[r2SCAN meta-GGA] Al2 Cu2 Sc1 (I4/mmm): average Bader volume of Sc = 12.3 Å^3, average Bader volume of Cu = 23.0 Å^3, average Bader volume of Al = 10.6 Å^3
[r2SCAN meta-GGA] Fe1 Pt6 Rh2 (P4_2/mnm): average Bader volume of Fe = 9.3 Å^3, average Bader volume of Rh = 13.7 Å^3, average Bader volume of Pt = 15.9 Å^3
[r²SCAN+U+rVV10] Cl3 Cr1 Rb1 (P-1): average Bader volume of Rb = 28.1 Å^3, average Bader volume of Cr = 11.3 Å^3, average Bader volume of Cl = 30.1 Å^3
[r²SCAN+rVV10] Cs3 Np2 Se6 U1 (C2/m): average Bader volume of Cs = 38.1 Å^3, average Bader volume of U = 23.1 Å^3, average Bader volume of Np = 22.8 Å^3, average Bader volume of Se = 37.6 Å^3
[r2SCAN meta-GGA] La1 Sc2 Zr1 (P4/mmm): average Bader volume of La = 36.0 Å^3, average Bader volume of Sc = 18.5 Å^3, average Bader volume of Zr = 35.9 Å^3
[r²SCAN+rVV10] C10H13CuN3O7 (P-1): average Bader volume of N = 13.1 Å^3, average Bader volume of H = 3.6 Å^3, average Bader volume of Cu = 10.5 Å^3, average Bader volume of C = 8.9 Å^3, average Bader volume of O = 17.2 Å^3
[r²SCAN+rVV10] Br12 Hg1 Mg5 (C2/m): average Bader volume of Mg = 5.9 Å^3, average Bader volume of Hg = 20.5 Å^3, average Bader volume of Br = 36.3 Å^3
[r²SCAN+rVV10] Cl2 Cs8 O3 (C2/m): average Bader volume of Cs = 39.7 Å^3, average Bader volume of O = 19.6 Å^3, average Bader volume of Cl = 39.7 Å^3
[r2SCAN meta-GGA] Al1 C4 Eu2 Li1 N8 (C2/c): average Bader volume of Li = 3.5 Å^3, average Bader volume of Eu = 18.9 Å^3, average Bader volume of Al = 3.9 Å^3, average Bader volume of C = 7.0 Å^3, average Bader volume of N = 18.5 Å^3
[r2SCAN meta-GGA] O4 Ru1 Sb1 (I4_1md): average Bader volume of Ru = 11.8 Å^3, average Bader volume of Sb = 9.3 Å^3, average Bader volume of O = 11.6 Å^3
[r²SCAN+rVV10] Ba1 Hg3 Sb1 (I4mm): average Bader volume of Ba = 29.4 Å^3, average Bader volume of Hg = 27.6 Å^3, average Bader volume of Sb = 34.9 Å^3
[r2SCAN meta-GGA] Ag2 Rh1 Y1 (P4/mmm): average Bader volume of Y = 13.8 Å^3, average Bader volume of Rh = 21.1 Å^3, average Bader volume of Ag = 19.1 Å^3
[r2SCAN meta-GGA] Ca2IrPdP2 (Pmc21): average Bader volume of Ca = 13.3 Å^3, average Bader volume of Ir = 24.9 Å^3, average Bader volume of Pd = 22.8 Å^3, average Bader volume of P = 21.6 Å^3
[r2SCAN meta-GGA] Au2 In1 Sb1 (Amm2): average Bader volume of Au = 23.0 Å^3, average Bader volume of In = 19.0 Å^3, average Bader volume of Sb = 22.6 Å^3
[r2SCAN meta-GGA] Al1 Li1 Mg1 Pt1 (F-43m): average Bader volume of Li = 3.3 Å^3, average Bader volume of Mg = 5.7 Å^3, average Bader volume of Pt = 39.5 Å^3, average Bader volume of Al = 10.9 Å^3
[r²SCAN+rVV10] KAlGeSe3 (P21/m): average Bader volume of K = 21.7 Å^3, average Bader volume of Al = 5.7 Å^3, average Bader volume of Ge = 18.1 Å^3, average Bader volume of Se = 34.3 Å^3
[r2SCAN meta-GGA] Ga6 Tb1 (P4/nbm): average Bader volume of Tb = 18.4 Å^3, average Bader volume of Ga = 19.0 Å^3
[r2SCAN meta-GGA] CaNi2Sb2 (P4/nmm): average Bader volume of Ca = 14.2 Å^3, average Bader volume of Ni = 16.2 Å^3, average Bader volume of Sb = 26.0 Å^3
[r2SCAN meta-GGA] Bi1 O6 Ru1 Sr2 (P2_1/c): average Bader volume of Sr = 16.5 Å^3, average Bader volume of Bi = 16.6 Å^3, average Bader volume of Ru = 10.0 Å^3, average Bader volume of O = 13.8 Å^3
[r2SCAN meta-GGA] Al1 Au1 Ca1 (Pnma): average Bader volume of Ca = 13.9 Å^3, average Bader volume of Au = 36.9 Å^3, average Bader volume of Al = 13.0 Å^3
[r²SCAN+rVV10] Lu2 Se3 (Fddd): average Bader volume of Lu = 14.3 Å^3, average Bader volume of Se = 34.6 Å^3
[r2SCAN meta-GGA] Ga2 In3 Zn9 (Immm): average Bader volume of Zn = 16.4 Å^3, average Bader volume of In = 21.7 Å^3, average Bader volume of Ga = 18.0 Å^3
[r2SCAN meta-GGA] La2 N4 U1 (Pbam): average Bader volume of La = 19.3 Å^3, average Bader volume of U = 15.5 Å^3, average Bader volume of N = 14.8 Å^3
[r²SCAN+U] Ba4 Co1 O12 Re2 (R-3m): average Bader volume of Ba = 21.4 Å^3, average Bader volume of Co = 9.1 Å^3, average Bader volume of Re = 8.5 Å^3, average Bader volume of O = 12.5 Å^3